{"compound": "Zr2VSe6", "system": "two-dimensional (2D) nanosheet", "method": "DFT (PBE)", "DOS within ~0.2 eV of EF [states/eV per atom]": 0.557, "spin polarisation in the vicinity of the Fermi level [%]": 84.74, "highest spin moment of any atom [Bohr magnetons]": 1.182}
{"compound": "hexagonal V3Pb", "space_group": "P6_3/mmc, No. 194", "method": "DFT (PBEsol)", "DOS within ~0.2 eV of EF [states/eV per atom]": 1.343}
{"compound": "tetragonal Au3In3N2Sb2", "space_group": "P4mm, No. 99", "system": "at 0.5 GPa", "method": "RPBE", "DOS within ~0.2 eV of EF [states/eV per atom]": 0.463}
{"compound": "tetragonal Li2NiCuO4", "space_group": "I-4m2, No. 119", "method": "DFT (PBE)", "DOS within ~0.2 eV of EF [states/eV per atom]": 0.320}
{"compound": "hexagonal NbRu", "space_group": "P-6m2, No. 187", "system": "on the lattice of MoRu", "method": "r2SCAN meta-GGA", "DOS within ~0.2 eV of EF [states/eV per atom]": 1.031, "Fermi velocity averaged over the Fermi surface [10⁵ m/s]": 4.727}
{"compound": "rhombohedral Ru2CoNiAl4", "space_group": "R-3m, No. 166", "method": "r2SCAN meta-GGA", "DOS within ~0.2 eV of EF [states/eV per atom]": 0.190}
{"compound": "cubic AgCuCoSn", "space_group": "F-43m, No. 216", "system": "at 10 GPa", "method": "r2SCAN meta-GGA", "DOS within ~0.2 eV of EF [states/eV per atom]": 0.292, "Fermi velocity averaged over the Fermi surface [10⁵ m/s]": 7.534, "spin polarisation in the vicinity of the Fermi level [%]": -14.66}
{"compound": "orthorhombic Hf3ZrN2", "space_group": "Amm2, No. 38", "method": "TPSS", "DOS within ~0.2 eV of EF [states/eV per atom]": 0.425}
{"compound": "LiAgH3", "space_group": "R3c", "method": "DFT (PBEsol)", "DOS within ~0.2 eV of EF [states/eV per atom]": 0.109}
{"compound": "tetragonal Na2ScBiSb", "space_group": "P4/nmm, No. 129", "system": "at 2 GPa", "method": "DFT (PBEsol)", "DOS within ~0.2 eV of EF [states/eV per atom]": 0.863}
{"compound": "full-Heusler TaRu2Al", "system": "at 10 GPa", "method": "WC", "DOS within ~0.2 eV of EF [states/eV per atom]": 0.037}
{"compound": "CdHgTe2", "space_group": "P4/mmm", "system": "-0.75% uniaxial strain along [001]", "method": "DFT (PBE)", "DOS within ~0.2 eV of EF [states/eV per atom]": 0.450}
{"compound": "trigonal HfZrN2", "space_group": "P-3m1, No. 164", "system": "+1.5% uniaxial strain along [11-20]", "method": "DFT (PBEsol)", "DOS within ~0.2 eV of EF [states/eV per atom]": 0.272}
{"compound": "In2LiGe", "space_group": "F-43m", "method": "RPBE", "remark": "doubtful", "DOS within ~0.2 eV of EF [states/eV per atom]": 0.538, "Fermi velocity averaged over the Fermi surface [10⁵ m/s]": 7.534}
{"compound": "monoclinic Na6ZnSn2", "space_group": "C2/m, No. 12", "system": "+3.6% biaxial strain in the (010) plane", "method": "DFT (PBEsol)", "DOS within ~0.2 eV of EF [states/eV per atom]": 0.144, "strain energy per atom [meV atom⁻¹]": 7.671, "half-trace of the in-plane stress tensor (compression negative) [GPa]": 1.244}
{"compound": "cubic NaCaNbBiO6", "space_group": "F-43m, No. 216", "method": "r2SCAN meta-GGA", "DOS within ~0.2 eV of EF [states/eV per atom]": 0.164}